Calculated properties

r²SCAN predicts that Y2C electride (space group R-3m) (+1.12% shear strain between [11-20] and [0001]) has an average DOS within approximately ±0.2 eV of the Fermi level of 0.760 states/eV per atom, a Fermi-surface average of vF of 2.257 10⁵ m/s, an E(ε) − E(0) of 0.144 meV atom⁻¹ and a shear stress component of 0.172 GPa.